Simulation summary

HSE predicts that Mg2V2O7 [C2/m] has a calculated largest spacing between adjacent energy levels near the Fermi level of 4.141 eV and a calculated HOMO-LUMO gap of 4.141 eV.
HSE predicts that a Ge-for-Ga substitution (Ge_Ga) (site 2 of 7) in InGa7As8 [Pm] (1 in 14) has a calculated largest spacing between adjacent energy levels near the Fermi level of 0.295 eV and a calculated HOMO-LUMO gap of 0.000 eV.
r²SCAN+D3(BJ) predicts that In2Ga2SSe3 [P3m1] has a calculated largest spacing between adjacent energy levels near the Fermi level of 0.717 eV and a calculated HOMO-LUMO gap of 0.717 eV.
HSE gives an Au-for-Ga substitution (Au_Ga) in cubic spinel ZnGa2O4 (25% Au) a calculated largest spacing between adjacent energy levels near the Fermi level of 1.137 eV and a calculated HOMO-LUMO gap of 0.000 eV.
HSE predicts that a Te-for-Br substitution (Te_Br) in Pb2As3O6Br [P21/m] (1 in 4) has a calculated largest spacing between adjacent energy levels near the Fermi level of 2.409 eV, a calculated HOMO-LUMO gap of 1.142 eV, a total magnetic moment per cell of 1 μ_B and a largest on-site spin moment of 0.703 μ_B.
HSE gives a S-for-I substitution (S_I) (site 1 of 2) in RbKPb2I6 [R3] (1 in 18) a calculated largest spacing between adjacent energy levels near the Fermi level of 2.199 eV and a calculated HOMO-LUMO gap of 0.000 eV.
HSE predicts that ZnV2O4 [R3m] (remark: doubtful) has a calculated largest spacing between adjacent energy levels near the Fermi level of 2.186 eV.
HSE gives an In-for-Al substitution (In_Al) in rhombohedral BiAlO3 (1 in 8) a calculated largest spacing between adjacent energy levels near the Fermi level of 4.137 eV and a calculated HOMO-LUMO gap of 4.137 eV.
GW (G0W0 from r²SCAN) gives a P-for-Se substitution (P_Se) (site 2 of 2) in SeO2 [Pmc21] (1 in 8) a calculated largest spacing between adjacent energy levels near the Fermi level of 3.892 eV and a calculated HOMO-LUMO gap of 3.892 eV.
PBE0 predicts that SiC2N4 [Pn-3m] (remark: doubtful: the step to a band edge, which was taken from another method's bands, may not hold here) has a calculated largest spacing between adjacent energy levels near the Fermi level of 6.170 eV and a calculated HOMO-LUMO gap of 6.170 eV.
HSE gives monazite-type CaSeO4 [P21/c] a calculated largest spacing between adjacent energy levels near the Fermi level of 5.948 eV and a calculated HOMO-LUMO gap of 5.948 eV.
GGA-PBEsol predicts that neutral interstitial O (O_i) in GdSiO [C2/m] (24-atom cell) has a calculated largest spacing between adjacent energy levels near the Fermi level of 0.456 eV and a calculated HOMO-LUMO gap of 0.456 eV.